Simulation summary

PET-OMat-S (machine-learned potential) gives Co₂Hf₂Zn [No. 127] a shear modulus (Hill average) of 35.43 GPa, a Young's modulus (Hill average) of 97.16 GPa, an elastic constant C11 of 167.4 GPa, an elastic constant C12 of 79.02 GPa, an elastic constant C13 of 136.2 GPa and an elastic constant C33 of 173.9 GPa.

PET-OMat-S (machine-learned potential) predicts that CNNbTa [No. 166] has a shear modulus (Hill average) of 137.2 GPa, a Young's modulus (Hill average) of 356.0 GPa, an elastic constant C11 of 482.5 GPa, an elastic constant C12 of 192.2 GPa, an elastic constant C13 of 201.0 GPa and an elastic constant C33 of 482.2 GPa.

PET-OMat-S (machine-learned potential) gives Co₂PtSi₄W₂ [No. 156] a shear modulus (Hill average) of 35.13 GPa, a Young's modulus (Hill average) of 99.03 GPa, an elastic constant C11 of 229.0 GPa, an elastic constant C12 of 138.2 GPa, an elastic constant C13 of 169.6 GPa and an elastic constant C33 of 241.6 GPa.

PET-OMat-S (machine-learned potential) predicts that VCo4Ge6 [I-42m] has a shear modulus (Hill average) of 58.27 GPa, a Young's modulus (Hill average) of 153.6 GPa, an elastic constant C11 of 236.4 GPa, an elastic constant C12 of 76.74 GPa, an elastic constant C13 of 99.97 GPa and an elastic constant C33 of 242.5 GPa.

PET-OMat-S (machine-learned potential) gives Ag₂Co₂CuIr [No. 12] a shear modulus (Hill average) of 34.85 GPa, a Young's modulus (Hill average) of 96.54 GPa, a Poisson's ratio (Hill average) of 0.385, a longitudinal speed of sound in a polycrystal of 4.032 km/s, a transverse speed of sound in a polycrystal of 1.743 km/s and an elastic Debye temperature of 242.0 K.

PET-OMAD-S (machine-learned potential) gives Cs₂I₆RbTl₃ [No. 12] a shear modulus (Hill average) of 5.60 GPa, a Young's modulus (Hill average) of 14.77 GPa, a Poisson's ratio (Hill average) of 0.320, a longitudinal speed of sound in a polycrystal of 2.025 km/s, a transverse speed of sound in a polycrystal of 1.043 km/s and an elastic Debye temperature of 96.76 K.

PET-OMat-S (machine-learned potential) gives MgPd₃Y₂ [No. 123] a shear modulus (Hill average) of 31.81 GPa, a Young's modulus (Hill average) of 84.98 GPa, an elastic constant C11 of 120.4 GPa, an elastic constant C12 of 69.16 GPa, an elastic constant C13 of 66.75 GPa and an elastic constant C33 of 130.6 GPa.

SevenNet-0 (machine-learned potential) gives Al₃CuNi₄ [No. 47] a shear modulus (Hill average) of 45.60 GPa, a Young's modulus (Hill average) of 125.3 GPa, a Poisson's ratio (Hill average) of 0.374, a longitudinal speed of sound in a polycrystal of 5.839 km/s, a transverse speed of sound in a polycrystal of 2.618 km/s and an elastic Debye temperature of 385.8 K.